DFT results

Crystal, System, Functional, Smallest angle between W–Cl and W–N bonds at the same W atom [°], Widest Cl–W–N angle [°], Smallest angle between W–Cl and W–O bonds at the same W atom [°], Widest Cl–W–O angle [°], N–W–O angle [°]
gaseous WOCl4(NHMe2)⁻, "doublet, anion of: tetrachloro(dimethylamine)oxotungsten", ωB97X-D3(BJ), 77, 85, 99, 100, 174